Crystal	Space group	Theory	Result
CoSc2As2	P6_3/mmc, No. 194	DFT-r2SCAN	scandium 3d density of states at the Fermi energy per eV per scandium atom 0.25; cobalt 3d density of states at the Fermi energy per eV per cobalt atom 0.21; arsenic 4s density of states at the Fermi energy per eV per arsenic atom 0.002; arsenic 4p density of states at the Fermi energy per eV per arsenic atom 0.056
PdRh2Y4	I-42d, No. 122	DFT-r2SCAN	bulk resistivity times mean free path along the axis where the product is largest 41.9 ×10⁻¹⁶ Ω m²